DFT results

[PBE+D3(BJ)] BiInSb2Te6 in Cm, +2% uniaxial strain along [010] (remark: doubtful: the gap is so narrow that the bands may be crossed or inverted): calculated direct gap E_g,dir = 0.435 eV
[PBE+U] MnAuBa4O6 in Cmcm: unit-cell parameter a = 13.11 Å, unit-cell parameter b = 5.891 Å, c-axis lattice parameter = 11.76 Å
[r2SCAN] AlAu in R-3m: c13 = 119.2 GPa, c33 = 240.5 GPa, c44 = 53.64 GPa, VRH Poisson's ratio = 0.419
[PBEsol] Zr2N2O in I4/mmm (remark: doubtful): m_e* = 0.32 m_e
[r2SCAN] α-PbO2: Voigt–Reuss–Hill shear modulus = 45.54 GPa, modulus of elasticity (Hill average) = 121.7 GPa, VRH Poisson's ratio = 0.336, speed of sound (longitudinal, polycrystalline) = 4.382 km s⁻¹, speed of sound (shear waves, polycrystal) = 2.177 km s⁻¹, Θ_D (elastic) = 303.4 K
[revTPSS] PdAuIn8 in C222 (remark: doubtful): electronic DOS in a window of about ±0.2 eV centered on the Fermi energy = 0.451 states/eV per atom
[r2SCAN] Zr2MoRu3Si3 in Amm2, -0.75% biaxial strain in the (001) plane: electronic DOS in a window of about ±0.2 eV centered on the Fermi energy = 0.531 states/eV per atom, E_strain = 2.045 meV atom⁻¹, half-trace of the in-plane stress tensor (compression negative) = -2.903 GPa
[WC] NaCd in Pmmn, -2.4% uniaxial strain along [100]: electronic DOS in a window of about ±0.2 eV centered on the Fermi energy = 0.384 states/eV per atom, E_strain = 2.421 meV atom⁻¹, uniaxial stress (+ tensile, − compressive) = -1.046 GPa